DFT results

r²SCAN+rVV10 run on CsMgGaBr4 [P2_1/m] finished: electron density-of-states effective mass = 2.5 mₑ, effective density of states in the conduction band at 300 K = 1e+20 cm^-3, ΔE to next CB = 0.07 eV, hole effective mass mp* = 1.2 mₑ, hole DOS mass mdh = 2.7 mₑ, 300 K effective density of valence-band states NV = 1.1e+20 cm^-3
r2SCAN run on post-aragonite SrCO3 (remark: elastically unstable) finished: calculated density = 4.22 g/cm^3 [experiment: SrCO3 (strontianite, Pnma): density 3.78 g/cm³]
HSE06 run on LiSnCl3 [R3c] finished: computed direct band gap = 4.66 eV, computed electronic band gap Eg with SOC included = 4.54 eV, computed min. direct gap (incl. SOC) = 4.61 eV
r2SCAN run on K5(PO4)F2 [Amm2] finished: VB1–VB2 splitting = 0.00 eV
r²SCAN+U run on LaNiNpO6 [P-31c] finished: computed direct band gap = 0.92 eV, computed electronic band gap Eg with SOC included = 0.71 eV
r²SCAN+rVV10 run on FrHgCmSe3 [Cmcm] finished: maximum spin moment within an atomic sphere = 6.75 Bohr magnetons, energy of the most stable non-altermagnetic spin configuration with respect to the most stable altermagnetic one = -4.7 meV per magnetic atom
r2SCAN run on BaAuZnGe2 [I-4m2] finished: ρλ along the worst axis = 20.2 ×10⁻¹⁶ Ω m²
r2SCAN run on Ta3Ru4Ga [P4/mmm] finished: avg. Bader vol. (Ta) = 13.1 Å³, avg. Bader vol. (Ru) = 17.4 Å³, avg. Bader vol. (Ga) = 11.8 Å³